formula; space group; method; formation energy per atom [eV/atom]
AlB; R-3m, no. 166; DFT-r2SCAN; 0.00